Simulation summary

| Crystal | Space group | System | Theory | Density of states within about 0.2 eV of the Fermi level [states/eV per atom] |
|---|---|---|---|---|
| Mo3HfN4 | P-3m1 | [1-100], [0001] shear strain component = +6.75% | PW91 | 0.374 |